| crystal | space group | method | crystal density [g/cm^3] | energy relative to the most stable decomposition products [meV per atom] | cohesive energy [eV/atom] | D(E_F) [per eV per atom] |
|---|---|---|---|---|---|---|
| Ni3FeB2 | No. 42 | r2SCAN | 8.04 | 49 | 5.40 | 0.60 |